LDA predicts that Au₁₀Co₂InSn₃ (space group Cm) (without spin polarization) (remark: doubtful: it includes the strain energy of another functional's geometry) has a relative energy (reference: run with ferromagnetic initial moments) of -23.35 meV per Co atom. r²SCAN+rVV10 gives Ti10TaNb (space group C2/m) (+1.2% biaxial strain in the (001) plane) a computed electronic band gap of 0.00 eV. rVV10 predicts that Cl₄Sb₄Se₃Te (space group P3m1) has a c33 of 31.07 GPa, a c44 of 12.80 GPa and a Hill-averaged Poisson ratio of 0.282. rigid-ion Morse (force field) gives tetragonal perovskite barium metatitanate (under uniaxial strain of +1.2% in the [110] direction) (remark: doubtful) a strain energy of 1.292 meV per atom and a σ (uniaxial, tension positive) of 2.688 GPa. HSE06 gives Br₆HfHg₃Se₂ (space group P2₁/c) an average Hf-site bond length (6 nearest neighbors) of 2.602 Å. GGA-PBEsol predicts that In2Ag2Sn3 (space group I4/mmm) has an E_form of 0.01 eV/atom. HSE06 gives InMg₅Ni (space group P4/mmm) a density of electronic states g(E) within roughly 0.2 eV on either side of the Fermi level of 0.294 states/eV per atom. MACE-MPA-0 (machine-learned potential) gives CoGdSn₂ (space group Cmmm) an atomic volume of 22.3 Å³ per atom.